First-principles data

(0001) face of wurtzite-structure ZnO after hydroxylation, carrying 5.6 OH bridges per nm², surface Zn atom (bonded to 3 O, and to O of the adsorbate; 1.3 Å below the adsorbate-free surface's top heavy atom) beside intact adsorbed H2O, coverage 0.92 × 10¹⁴ cm⁻² | PBEsol ΔSCF on r2SCAN+rVV10 geometries (remark: the slab has an unscreened polarization field; the slab's own field lowers the top's lines by roughly 0.2 eV against the substrate's; a bond of the surface opens) | ΔBE(Zn 2p3/2) vs. the substrate peak 0.31 eV
amorphous InGaZnO$_{4}$ with a surface OH density of 6.9 nm⁻², surface Zn atom (bonded to 3 O, and to O of the adsorbate; 0.8 Å below the adsorbate-free surface's top heavy atom) beside the adsorbed product of the step O-Sn(OMe)3* + H2O → O-Sn(OH)(OMe)2* + MeOH (earlier: Sn(OMe)4 monomer binds at O-H and loses OMe as MeOH), coverage 0.86 × 10¹⁴ cm⁻² | HSE06 ΔSCF on r2SCAN+rVV10 geometries (remark: its lab check passed, but had no case like this; one small patch, and a learned potential made the glass; the surface is metastable, as it has a lower form; the product may have lower forms) | ΔBE(Zn 2p3/2) vs. the substrate peak 0.56 eV